Simulation summary

transition state for the gas-phase abstraction reaction ZrF4 + SiCl3 → ZrF3 + SiCl3F, doublet path / ωB97X-D3(BJ) / Zr-F distance (breaking bond): 2.29 Å / Mayer bond order of the breaking Zr–F bond: 0.26 / length of the forming Si–F bond: 1.74 Å / forming-bond Si-F Mayer BO: 0.77
gas-phase reaction Zr(OH)F3 + H2O → Zr(OH)2F2 + HF / ωB97X-D3(BJ) / reacting Zr-F bond length in reactant 1: 1.91 Å / Zr–F Mayer bond order in the first reactant (reacting bond): 0.89 / q(Zr) (Hirshfeld, reactant 1): 1.01 e / d(H–O) of the reacting bond in the second reactant: 0.96 Å / H–O Mayer bond order in the second reactant (reacting bond): 1.00
pre-reactive complex for gas-phase ligand exchange between ZrHF3 and BH3 to form ZrH2F2 and BH2F, singlet / ωB97X-D3(BJ) / scissile Zr–F bond distance: 1.90 Å / Mayer bond index of the Zr-F bond that the reaction cleaves: 0.95 / scissile B–H bond distance: 1.25 Å / Mayer bond index of the B-H bond that the reaction cleaves: 0.73 / Zr–H distance (bond formed in the reaction): 2.15 Å / Mayer bond order of the new Zr–H bond made by the reaction: 0.23